Computed values

r²SCAN run on ordered Mg0.5Zn0.5O (P-4m2), (110)-plane biaxial strain: -2.4% finished: hole mass (harmonic mean over directions) = 0.891 m_e, energy relative to the unstrained cell = 4.984 meV/atom, mean in-plane stress, positive in tension = -2.898 GPa
rev-vdW-DF2 run on ordered GeS0.25Se0.625Te0.125 (Pm) finished: hole mass (harmonic mean over directions) = 0.409 m_e